Computed values

At the transition-state theory on rev-vdW-DF2//r²SCAN+rVV10 (no better than guessing on published processes) level, the initial uptake of tetrakis(dimethylamido)hafnium after the inhibitor bis(dimethylamino)dimethylsilane (100 Pa; a layer with a one-molecule gap in each cell wherever it stays, which leaves SiOCH with none) on bare W(110) versus methylated amorphous SiO2 (a model of SiOCH), with 2.8 Si-CH3 and 1.4 OH per nm² (precursor at 10 Pa) (remark: this method missed its lab check on sticking probabilities; first steps on ideal surfaces, not a film's selectivity; one patch of a glass that a learned potential made; the slab may have a lower form; this approach missed its lab check on selectivity; uptake on SiOCH may be too high; uptake on W(110) may be too high) shows a log10 of the uptake selectivity for W(110) over SiOCH (ratio of rates) at 150 °C of 0.0, a log10 of the uptake selectivity for W(110) over SiOCH (ratio of rates) at 250 °C of 0.0 and a log10 of the uptake selectivity for W(110) over SiOCH (ratio of rates) at 350 °C of 0.0.